Computed values

| compound | symmetry | case | functional | remark | E$_{surf}$ [J/m2] |
|---|---|---|---|---|---|
| ordered In$_{0.75}$Al$_{0.25}$P(0 1 0) surface | Cm | 8.3 Å film | PBE | - | 0.62 |
| InGa$_2$Bi$_3$ intermetallic | I$\bar{4}$m2 | (1 0 0) slab, 9.3 Å film | PBE | - | 0.28 |
| HfTa$_2$Si$_6$ (hafnium tantalum silicide) | C222 | (0 0 1) slab, 19.9 Å film | PBE | doubtful: it includes the strain energy of another functional's geometry | 2.34 |
| Ti2CO | R-3m | (11-20) surface, 7.5 Å film | PBEsol | - | 2.90 |
| HfTiSi4 | Amm2 | (010) surface, 3.6 Å film | PBE | - | 1.93 |
| BaScGa$_8$ intermetallic | C2/m | (0 1 0) slab, 6.9 Å film | PBEsol | - | 0.67 |
| fluorite-type CoSi$_2$(1 1 1) surface | - | 15.3 Å film | optB86b-vdW | doubtful: it includes the strain energy of another functional's geometry | 1.74 |
| PtPd$_2$Ni$_3$Si$_3$ (platinum palladium nickel silicide) | Amm2 | (0 1 0) slab, 5.2 Å film | MACE-MPA-0 (machine-learned potential) | - | 1.65 |
| NaCl-type CdS(0 0 1) surface | - | 13.5 Å film | PBEsol | - | 0.39 |
| ordered Ca$_{0.25}$Sr$_{0.75}$(1 1 1) surface | Pm$\bar{3}$m | 3.4 Å film | SevenNet-l3i5 (machine-learned potential) | - | 0.24 |
| wurtzite HgTe(11$\bar{2}$0) surface | - | 6.9 Å film | SevenNet-0 (machine-learned potential) | - | 0.06 |
| IrNi2Cu | Pmmm | (110) surface, 8.4 Å film | PET-OMat-S (machine-learned potential) | - | 1.92 |
| In$_2$Si$_2$O$_7$(1 1 0) surface | C2/m | 15.7 Å film | SevenNet-l3i5+D3(BJ) (machine-learned potential) | - | 1.04 |
| ferroelectric TaLiO$_3$(11$\bar{2}$0) surface | R3c | 10.3 Å film | vdW-DF-C09 | doubtful: it includes the strain energy of another functional's geometry | 1.63 |
| rocksalt NaH(0 0 1) surface | - | 7.2 Å film | PBEsol | - | 0.23 |
| Ru | Fm-3m | (111) surface, 19.8 Å film | PBEsol | doubtful: it includes the strain energy of another functional's geometry | 2.75 |
| Hf$_2$Zr$_2$N$_3$ (hafnium zirconium nitride) | R3m | (11$\bar{2}$0) slab, 6.4 Å film | PBE | - | 2.25 |
| monoclinic HfO$_2$(0 1 0) surface | - | 5.2 Å film | SevenNet-0+D3(BJ) (machine-learned potential) | - | 2.74 |
| PdAg$_3$ intermetallic | P$\bar{6}$m2 | (11$\bar{2}$0) slab, 7.0 Å film | r2SCAN | - | 1.22 |
| InN (indium nitride) | - | (11$\bar{2}$0) slab, 5.3 Å film | PET-MAD-S 1.6+D3(BJ) (machine-learned potential) | - | 1.71 |
| Pt4GeSi | C2/m | (100) surface, 10.0 Å film | PET-OMAD-S (machine-learned potential) | - | 1.38 |
| δ-SnAu(10$\bar{1}$0) surface | P6$_3$/mmc | 7.5 Å film | PET-OMat-S (machine-learned potential) | - | 0.54 |
| Mg$_3$P$_2$ (magnesium phosphide) | Pn$\bar{3}$m | (1 1 1) slab, 13.9 Å film | r2SCAN | - | 0.48 |
| Cu$_2$CdTiS$_4$ (copper cadmium titanium sulfide) | I$\bar{4}$2m | (1 0 0) slab, 13.6 Å film | r2SCAN | doubtful: it includes the strain energy of another functional's geometry | 0.85 |